DFT results

VWPt4 (P4/mmm) | r2SCAN meta-GGA (remark: The state that began with all its spins parallel has lost its moments, and lies 68 meV per spin above this order in r2SCAN, which is far less than parallel spins do in the model. So its spins don't follow the model, and none of these values can be relied on) | Néel point 406 K | maximum magnon velocity v$_{max}$ 110 km/s
AgP$_2$O$_6$ (Cmcm), at 300 kelvin | r2SCAN meta-GGA | cubic-to-harmonic force ratio in percent at classical thermal displacements 14 | 100 × τ$_{4ph}$⁻¹/τ$_{total}$⁻¹ for heat-carrying modes 26 | tunnelling contribution as a percentage of thermal conductivity 9
Cr$_4$ZnC$_2$As (P-6m2) | r2SCAN with spin–orbit coupling | magnetic anisotropy constant K -0.44 MJ/m³ | magnetic anisotropy ΔE -0.067 meV per magnetic atom
La3Au3Sb4 (I-43d), at 600 K | r2SCAN+rVV10 | ω at 50% κ$_{ph}$ accumulation 26 cm^-1
Ga4SnSb2Se (I-42m), O on Sb's site | HSE06 hybrid DFT | charge-state transition level (-/+) referenced to the VBM 0.28 eV | charge-state transition level (-/+) under the CBM 0.39 eV
K$_3$BP$_2$ (C2/c) | r2SCAN with spin–orbit coupling | thermoelectric power of the undoped crystal at 900 K with density-of-states scattering -950 μV/K
YAu$_2$ZnGa (I-4m2) | r2SCAN meta-GGA | gold electric field gradient (V$_{zz}$) -21.5 ×10²¹ V/m² | η of the EFG at Au 0.04 | absolute value of the nuclear quadrupole coupling constant of gold 284 MHz | highest zero-field quadrupole resonance frequency of the Au nuclei 142 MHz
La$_2$Pd$_3$AuSn$_4$ (P-4m2) | r2SCAN meta-GGA | gold electric field gradient (V$_{zz}$) -6.77 ×10²¹ V/m² | η of the EFG at Au 0.00
Hf$_2$AgAu (P4mm), 197Au Mössbauer spectrum | r2SCAN meta-GGA | quadrupole splitting ΔE$_Q$ of Au -1.98 mm/s | gold electric field gradient (V$_{zz}$) -18.7 ×10²¹ V/m² | η of the EFG at Au 0.00
Mo$_2$IrB$_2$ (Immm) | r2SCAN meta-GGA | absolute value of the nuclear quadrupole coupling constant of iridium 93.5 MHz | highest zero-field quadrupole resonance frequency of the Ir nuclei 47.8 MHz | η of the EFG at B 0.39
CuRuO(AsO$_4$) (P-1) | r2SCAN meta-GGA | energy separation to the next valence band of the same spin 0.07 eV
Ag4AuIn (Cmmm), 197Au Mössbauer spectrum | r2SCAN meta-GGA | quadrupole splitting ΔE$_Q$ of Au -0.84 mm/s | gold electric field gradient (V$_{zz}$) -7.91 ×10²¹ V/m² | η of the EFG at Au 0.06
La$_3$Ir$_2$ (R-3c) | r2SCAN meta-GGA | absolute value of the nuclear quadrupole coupling constant of iridium 221 MHz | highest zero-field quadrupole resonance frequency of the Ir nuclei 110 MHz
Fm-3m TiC(100) on top of P4$_3$2$_1$2 SiO$_2$(001) | r2SCAN+rVV10 | interfacial dipole energy -1.72 eV
FeIrSi (Pnma) | r2SCAN meta-GGA | magnon stiffness constant D 286 meV Å² | exchange stiffness 8.3 pJ/m
P4mm BaTiO$_3$(100)/P4/nmm CaHBr(001) heterojunction | r2SCAN+rVV10 with HSE06 band edges | ΔE$_v$ (BaTiO$_3$ relative to CaHBr) 0.92 eV | ΔE$_c$ (BaTiO$_3$ relative to CaHBr) -0.95 eV
BaAs (P-6m2) | r2SCAN+rVV10 shifted to the HSE06 gap | α$_{direct}$ at λ = 589 nm 6.6 per μm
Ba$_{12}$PdAu$_6$ (R-3) | r2SCAN meta-GGA | gold electric field gradient (V$_{zz}$) -14.7 ×10²¹ V/m² | η of the EFG at Au 0.55
GeF$_2$ (P2$_1$2$_1$2$_1$) | r2SCAN+rVV10 | per-axis rms displacement of Ge atoms from equilibrium at 298 K 0.136 Å | per-axis rms displacement of F atoms from equilibrium at 298 K 0.168 Å
MgP$_2$O$_6$ (C2/c), Cu substituting for Mg, 4c site (0.25, 0.25, 0), most favorable growth conditions for this defect | r2SCAN with HSE06 band edges | formation energy in the +1 charge state with the Fermi level at the valence band maximum -1.33 eV | formation energy in the 0 charge state with the Fermi level at the valence band maximum 0.14 eV
CePtH (Cmcm) | r2SCAN meta-GGA | platinum electric field gradient (V$_{zz}$) 30.3 ×10²¹ V/m² | η of the EFG at Pt 0.32 | η of the EFG at H 0.26
Pnma Bi$_2$S$_3$(100)/Pnma PrScO$_3$(100) heterojunction | r2SCAN+rVV10 with HSE06 band edges (remark: 4f levels left out) | ΔE$_c$ (Bi$_2$S$_3$ relative to PrScO$_3$) -3.18 eV
Ni3AuN (Pmmm) | r2SCAN meta-GGA | gold electric field gradient (V$_{zz}$) -3.52 ×10²¹ V/m² | η of the EFG at Au 0.20 | absolute value of the nuclear quadrupole coupling constant of gold 46.6 MHz | highest zero-field quadrupole resonance frequency of the Au nuclei 23.4 MHz
HfGeS$_4$ (Cmc2$_1$) | r2SCAN+rVV10 | per-axis rms displacement of Hf atoms from equilibrium at 298 K 0.082 Å | per-axis rms displacement of Ge atoms from equilibrium at 298 K 0.093 Å | per-axis rms displacement of S atoms from equilibrium at 298 K 0.099 Å